Task: estimate the r2SCAN+U result for CrDyGeO5 (Pbam, no. 55).
Answer: mass per unit volume 6.94 g cm⁻³ and E_hull (compound itself excluded from the hull) -12 meV/atom

Q: What does r2SCAN+rVV10 give for NiScAs (Pnma, no. 62)?
A: The mass per unit volume is 6.59 g cm⁻³, the cohesive energy of the solid is 5.17 eV atom⁻¹ and the Fermi-level density of states is 0.049 per eV per atom.

Task: estimate the r²SCAN result for CsTe3I (C2, no. 5).
Answer: mass per unit volume 5.16 g cm⁻³, E_hull (compound itself excluded from the hull) 13 meV/atom and cohesive energy of the solid 2.45 eV atom⁻¹

Q: What does r2SCAN+rVV10 give for SnGa2CdAs4 (I-42m, no. 121)?
A: The mass per unit volume is 5.54 g cm⁻³, the E_hull (compound itself excluded from the hull) is 24 meV/atom and the cohesive energy of the solid is 3.17 eV atom⁻¹.

Task: estimate the r2SCAN+U+rVV10 result for V3BiO6 (Pna2_1, no. 33).
Answer: mass per unit volume 6.57 g cm⁻³ and E_hull (compound itself excluded from the hull) 137 meV/atom

Task: estimate the r²SCAN result for TaMn2Ba4SbO11F (Cm, no. 8).
Answer: mass per unit volume 6.99 g cm⁻³, E_hull (compound itself excluded from the hull) 12 meV/atom and cohesive energy of the solid 5.68 eV atom⁻¹

Task: estimate the r²SCAN result for CsCl-type InPd.
Answer: mass per unit volume 10.47 g cm⁻³ and Fermi-level density of states 0.313 per eV per atom

Q: What does r²SCAN give for Be4CN (R-3m, no. 166)?
A: The mass per unit volume is 2.38 g cm⁻³, the E_hull (compound itself excluded from the hull) is 265 meV/atom and the cohesive energy of the solid is 4.99 eV atom⁻¹.

Task: estimate the r²SCAN result for RbKAg2N2O6F2 (Imm2, no. 44).
Answer: mass per unit volume 3.79 g cm⁻³ and cohesive energy of the solid 3.61 eV atom⁻¹

Task: estimate the r2SCAN+rVV10 result for Mo2S5 (dimolybdenum pentasulfide) (P1, no. 1).
Answer: mass per unit volume 4.20 g cm⁻³, E_hull (compound itself excluded from the hull) 9 meV/atom and cohesive energy of the solid 4.75 eV atom⁻¹

Q: What does r²SCAN give for TiNF (P21/c) (no spin)?
A: The mass per unit volume is 3.65 g cm⁻³ and the cohesive energy of the solid is 5.91 eV atom⁻¹.

Task: estimate the r2SCAN+U result for PtNiDyO4 (Pnma, no. 62).
Answer: mass per unit volume 10.15 g cm⁻³ and E_hull (compound itself excluded from the hull) 294 meV/atom

Task: estimate the r²SCAN result for LiSi3BO8 (P1, no. 1).
Answer: mass per unit volume 2.59 g cm⁻³, E_hull (compound itself excluded from the hull) 35 meV/atom and cohesive energy of the solid 6.25 eV atom⁻¹

Task: estimate the r2SCAN+rVV10 result for Al2Te2S (Cc, no. 9).
Answer: mass per unit volume 3.84 g cm⁻³, E_hull (compound itself excluded from the hull) 15 meV/atom and cohesive energy of the solid 3.87 eV atom⁻¹

Q: What does r2SCAN+U+rVV10 give for Mg2MnSnO6 (R3)?
A: The mass per unit volume is 5.10 g cm⁻³ and the E_hull (compound itself excluded from the hull) is 30 meV/atom.

Task: estimate the r²SCAN result for Ge3WN6 (Cm).
Answer: mass per unit volume 7.43 g cm⁻³, E_hull (compound itself excluded from the hull) 231 meV/atom, cohesive energy of the solid 4.86 eV atom⁻¹ and Fermi-level density of states 0.03 per eV per atom

Q: What does r2SCAN+rVV10 give for MoHf3As6 (Pmc2_1, no. 26)?
A: The mass per unit volume is 9.79 g cm⁻³, the E_hull (compound itself excluded from the hull) is 48 meV/atom, the cohesive energy of the solid is 5.22 eV atom⁻¹ and the Fermi-level density of states is 0.21 per eV per atom.

Q: What does r²SCAN give for Th5NiN4 (Cmcm, no. 63)?
A: The mass per unit volume is 11.76 g cm⁻³, the E_hull (compound itself excluded from the hull) is 26 meV/atom, the cohesive energy of the solid is 6.79 eV atom⁻¹ and the Fermi-level density of states is 0.60 per eV per atom.

Task: estimate the r²SCAN result for Zr4Sb3 (I-43d, no. 220).
Answer: mass per unit volume 7.52 g cm⁻³, E_hull (compound itself excluded from the hull) 41 meV/atom, cohesive energy of the solid 5.13 eV atom⁻¹ and Fermi-level density of states 0.72 per eV per atom

Q: What does r²SCAN give for Ag2Zn3O4 (P-42m)?
A: The mass per unit volume is 6.49 g cm⁻³, the E_hull (compound itself excluded from the hull) is 27 meV/atom and the cohesive energy of the solid is 3.50 eV atom⁻¹.

Task: estimate the r²SCAN result for AlFe2YC (Cmcm, no. 63).
Answer: mass per unit volume 5.54 g cm⁻³, E_hull (compound itself excluded from the hull) 97 meV/atom, cohesive energy of the solid 5.18 eV atom⁻¹ and Fermi-level density of states 0.34 per eV per atom

Task: estimate the r²SCAN result for Cu2MnCr2WSr3 (P3m1, no. 156).
Answer: mass per unit volume 5.36 g cm⁻³, E_hull (compound itself excluded from the hull) 531 meV/atom, cohesive energy of the solid 3.00 eV atom⁻¹ and Fermi-level density of states 0.54 per eV per atom

Task: estimate the r2SCAN+rVV10 result for Ga2Sn2O5 (P21).
Answer: mass per unit volume 6.06 g cm⁻³, E_hull (compound itself excluded from the hull) 38 meV/atom and cohesive energy of the solid 4.83 eV atom⁻¹

Task: estimate the r²SCAN result for ThC (thorium(IV) carbide) (P-3m1, no. 164).
Answer: mass per unit volume 10.62 g cm⁻³, E_hull (compound itself excluded from the hull) 37 meV/atom, cohesive energy of the solid 7.15 eV atom⁻¹ and Fermi-level density of states 0.63 per eV per atom
In the lab, ThC (NaCl type, Fm-3m) shows a density of 10.67 g/cm³ (X-ray density). In the lab, ThC (cubic, Fm-3m) shows a cohesive energy of 7.35 eV per atom (atomization energy from thermochemical data at 298 K).